First-principles data

PET-OMAD-S (machine-learned potential) predicts that ordered Cd0.4Hg0.4Zn0.2Se in Cm has a lowest optical phonon at the zone centre (negative if imaginary) of 21.21 cm⁻¹.
DFT-r2SCAN predicts that InZn2KSe4 in I222 has a lowest optical phonon at the zone centre (negative if imaginary) of -60.72 cm⁻¹, a mean electronic relative permittivity of 5.565 and a long-wavelength refractive index (mean over directions) of 2.359.